HSE06 on r2SCAN+rVV10 geometries gives P21/c Hf₀.₅Zr₀.₅O₂ with 6.25% of the cations replaced by Ge (polar-phase (111) in-plane lattice, ε∥ = 0%, this phase in its lowest-energy epitaxial orientation, single quasirandom Hf₁₅Zr₁₅Ge₂O₆₄ supercell) (remark: not checked against measurements; the monoclinic phase is strongly distorted) a calculated band gap (counting any defect levels) of 5.62 eV. r2SCAN predicts that wurtzite AlN with In on 8.33% of the cation sites, with the dopants filling whole columns along c (stress-free, Al44In4N48 cell) (remark: the same calculation in HSE06 missed its lab check) has a calculated band gap (counting any defect levels) of 4.11 eV. HSE06 on r2SCAN+rVV10 geometries gives tetragonal (P42/nmc) ZrO2 with N on 3.12% of the anion sites and compensating vacancies on 1.56% of the O sites (clamped to the polar phase's (001) plane at -2% biaxial strain, in its own lowest orientation, Zr32O61N2 cell) (remark: not checked against measurements) a calculated band gap (counting any defect levels) of 4.89 eV. HSE06 on r2SCAN+rVV10 geometries predicts that Y/Ta co-substituted Pca2₁ ZrO₂ (Y on 3.12% of cation sites, Ta on 3.12% of cation sites) (zero pressure, single Zr₃₀YTaO₆₄ SQS realization, lowest switching path found with all atoms free to move independently, 32 f.u.) has a calculated band gap (at the transition state) of 5.53 eV. PBEsol predicts that P42/nmc-phase HfO₂ whose cation sites are 3.12% Ba and whose O sites are 1.56% vacant, the vacancies compensating the dopant (polar-phase (001) in-plane lattice, ε∥ = -2%, this phase in its lowest-energy epitaxial orientation, single quasirandom Hf₃₁BaO₆₃ supercell) (remark: not checked against measurements; the tetragonal cell is distorted, and is tetragonal only on average) has a calculated band gap (counting any defect levels) of 4.08 eV. HSE06 on r2SCAN+rVV10 geometries predicts that a (001) superlattice of rutile TiO2 and SiO2 (5 and 1 cation planes in turn, stress-free, space group C2/m) (remark: not checked against measurements) has a calculated band gap of 3.34 eV. HSE06 on r2SCAN+rVV10 geometries predicts that layered hexagonal GaN with Ge donors on 6.25% of the cation sublattice and compensating metal-site vacancies on 2.08% of it, flat layers imposed (fully relaxed Ga₄₄Ge₃N₄₈ supercell, one special quasi-random structure) (remark: this method missed its lab check) has a calculated band gap (counting any defect levels) of 2.53 eV. LDA gives tetragonal (P42/nmc) Hf₀.₅Zr₀.₅O₂ doped with 18.8 at.% Si (cation basis) (fully relaxed Hf₁₃Zr₁₃Si₆O₆₄ supercell, one special quasi-random structure) (remark: not checked against measurements; the tetragonal cell is distorted, and is tetragonal only on average) a calculated band gap (counting any defect levels) of 3.75 eV. HSE06 on r2SCAN+rVV10 geometries predicts that layered hexagonal (held flat) GaN with Be on 18.8% of the cation sites and compensating vacancies on 6.25% of the N sites (stress-free, one quasi-random Ga39Be9N45 cell) (remark: this method missed its lab check) has a calculated band gap (counting any defect levels) of 2.13 eV. HSE06 on r2SCAN+rVV10 geometries predicts that monoclinic (P21/c) Hf0.5Zr0.5O2 with Nd on 12.5% of the cation sites and compensating vacancies on 3.12% of the O sites (stress-free, one quasi-random Hf14Zr14Nd4O62 cell) (remark: not checked against measurements; 4f levels left out) has a calculated band gap (counting any defect levels) of 5.19 eV. HSE06 on r2SCAN+rVV10 geometries predicts that polar orthorhombic (Pca21) HfO2 with Lu on 6.25% of the cation sites and compensating vacancies on 1.56% of the O sites (stress-free, one quasi-random Hf30Lu2O63 cell) (remark: not checked against measurements) has a calculated band gap (counting any defect levels) of 4.96 eV. r2SCAN gives (Mg, Hf)-codoped Al₀.₆₇Sc₀.₃₃N in the rocksalt structure (8.33% and 8.33% of cation sites, respectively) (fully relaxed Al₂₄Sc₁₆Hf₄Mg₄N₄₈ supercell, one special quasi-random structure) (remark: the same calculation in HSE06 missed its lab check) a calculated band gap (counting any defect levels) of 1.29 eV. HSE06 predicts that tetragonal (P42/nmc) ZrO₂ doped with 37.5 at.% Ce (cation basis) (fully relaxed Zr₂₀Ce₁₂O₆₄ supercell, one special quasi-random structure) (remark: not checked against measurements) has a calculated band gap (counting any defect levels) of 3.93 eV. HSE06 on r2SCAN+rVV10 geometries gives polar orthorhombic (Pca21) Hf0.5Zr0.5O2 with Y on 12.5% of the cation sites and Ta on 12.5% of the cation sites (stress-free, one quasi-random Hf12Zr12Y4Ta4O64 cell, lowest unconstrained path found for polarization reversal in 32 formula units) a calculated band gap (at the transition state) of 5.48 eV. HSE06 on r2SCAN+rVV10 geometries gives wurtzite Al₀.₆₇Sc₀.₃₃N with 8.33% Mg and 8.33% Ti on the cation sublattice (zero pressure, single Al₂₄Sc₁₆Ti₄Mg₄N₄₈ SQS realization, lowest switching path found with all atoms free to move independently, 48 f.u.) a calculated band gap (at the transition state) of 2.26 eV. DD-PBE0 on r2SCAN+rVV10 geometries predicts that Y-substituted BaTiO₃ perovskite (2 Y replacing Ti, 1 O vacancy, 8-f.u. cell) (most stable of the configurations tested, unstressed, P1 space group) (remark: not checked against measurements) has a calculated band gap of 4.55 eV. HSE06 on r2SCAN+rVV10 geometries predicts that polar orthorhombic (Pca21) ZrO2 with Ce on 6.25% of the cation sites ((001) film at 0% biaxial strain, one quasi-random Zr30Ce2O64 cell, uniform polarization reversal with oxygen crossing the cation planes, through Pbcm) has a calculated band gap (at the transition state) of 4.01 eV. HSE06 on r2SCAN+rVV10 geometries gives P42/nmc-phase Hf₀.₅Zr₀.₅O₂ whose cation sites are 6.25% Ca and whose O sites are 3.12% vacant, the vacancies compensating the dopant (polar-phase (001) in-plane lattice, ε∥ = 0%, this phase in its lowest-energy epitaxial orientation, single quasirandom Hf₁₅Zr₁₅Ca₂O₆₂ supercell) (remark: not checked against measurements; the tetragonal cell is distorted, and is tetragonal only on average) a calculated band gap (counting any defect levels) of 5.62 eV. HSE06 on r2SCAN+rVV10 geometries predicts that polar orthorhombic (Pca2_1) ZrO₂, Si on 6.25% of cation sites, uncompensated O vacancies on 3.12% of O sites (fully relaxed Zr₃₀Si₂O₆₂ supercell, one special quasi-random structure) (remark: not checked against measurements) has a calculated band gap (counting any defect levels) of 2.03 eV. HSE06 on r2SCAN+rVV10 geometries predicts that the rutile modification of TiO₂ ((110) film strained 25% of the way to the lattice of RuO2, space group Cmmm) (remark: not checked against measurements; its symmetry isn't settled) has a calculated band gap of 3.39 eV. HSE06 on r2SCAN+rVV10 geometries gives wurtzite AlN with 16.7% Zn and 8.33% V on the cation sublattice (fully relaxed Al₃₆Zn₈V₄N₄₈ supercell, one special quasi-random structure) (remark: this method missed its lab check) a calculated band gap (counting any defect levels) of 1.53 eV. PBEsol predicts that layered hexagonal (held flat) Ga0.75Sc0.25N with B on 8.33% of the cation sites (stress-free, one quasi-random Ga32Sc12B4N48 cell) (remark: the same calculation in HSE06 missed its lab check) has a calculated band gap (counting any defect levels) of 1.56 eV. HSE06 on r2SCAN+rVV10 geometries gives Lu-doped wurtzite GaN with Lu on 8.33% of cation sites ((0001)-oriented film at +3% biaxial strain, single Ga₄₄Lu₄N₄₈ special quasirandom structure) (remark: this method missed its lab check) a calculated band gap (counting any defect levels) of 2.80 eV. HSE06 on r2SCAN+rVV10 geometries predicts that polar orthorhombic (Pca21) ZrO2 with Te on 6.25% of the cation sites (stress-free, one quasi-random Zr30Te2O64 cell, uniform polarization reversal with oxygen crossing the cation planes, through Pbcm) has a calculated band gap (at the transition state) of 4.50 eV.